DD-PBE0 on HSE06 geometries predicts that a substitutional Mg impurity at the Hf site in orthorhombic HfO2 (hafnium oxide) in Pca2_1 (q = -1, S = 1/2, approximately C1 symmetry) (remark: this charge is never the stable one; the electron may be partly the host's own) has a total spin-up minus spin-down population of the Hf atoms of -0.03 electrons, a total spin-up minus spin-down population of the Mg atoms of 0.00 electrons and a total spin-up minus spin-down population of the O atoms of 1.03 electrons.